Simulation summary

We ran r²SCAN on B trapped at a vacancy in tantalum metal (Ta) in P4_2/mnm (ground-state Ta site, vacancies at equilibrium, 1 bar B2H6 + 1 bar H2, ignoring compound formation) (remark: not checked against measurements; beyond the dilute limit, so only a formal value) and found that its log10 of the solubility in B atoms per host atom (400 °C) is -0.7 and its log10 of the solubility in B atoms per host atom (800 °C) is 1.9.